r2SCAN predicts that Cs4BiAsSb4 (Fmm2) (on the lattice of Fr4BiAsSb4) has an average nearest-neighbor distance of 3.225 Å and a mean first-shell distance at the Cs site of 4.122 Å. HSE06 gives Ga2InP2Sb (Imm2) (-2.25% strain along the [010] axis, no transverse cell relaxation) an average nearest-neighbor distance of 2.455 Å, a shortest Ga–X distance (X in the first shell) of 2.401 Å and a first-shell Ga bond distance (max.) of 2.576 Å. HSE06 predicts that GaN4ScY2 (Pmmm) (with the lattice vectors of Y2ScInN4) has an average nearest-neighbor distance of 2.357 Å and a mean distance d_avg of the 6 nearest atoms from the Ga site of 2.367 Å. r2SCAN gives HgPtTi (P4/nmm) (under +1.2% shear between [100] and [001]) an average nearest-neighbor distance of 2.738 Å, a shortest Pt–X distance (X in the first shell) of 2.622 Å and a first-shell Pt bond distance (max.) of 2.972 Å. r2SCAN gives HfO2 (hafnium oxide) (Pca2_1) (-3% strain along the [010] axis, no transverse cell relaxation) an average nearest-neighbor distance of 2.031 Å, a shortest Hf–X distance (X in the first shell) of 2.000 Å and a first-shell Hf bond distance (max.) of 2.195 Å. r2SCAN gives AgZnGa6 (P4/mmm) (on the lattice of MgZnGa6) an average nearest-neighbor distance of 2.850 Å and a mean distance d_avg of the 12 nearest atoms from the Ag site of 2.919 Å. r2SCAN gives AgGaSe2 (I-42d) (on the lattice of AgGaS2) an average nearest-neighbor distance of 2.370 Å and a mean distance d_avg of the 4 nearest atoms from the Se site of 2.416 Å. r2SCAN gives Co2Mg6Ni3Rh (Immm) (ε_biax = +2% in the (001) plane, all other strains zero) an average nearest-neighbor distance of 2.618 Å, a shortest Mg–X distance (X in the first shell) of 2.607 Å and a first-shell Mg bond distance (max.) of 2.674 Å.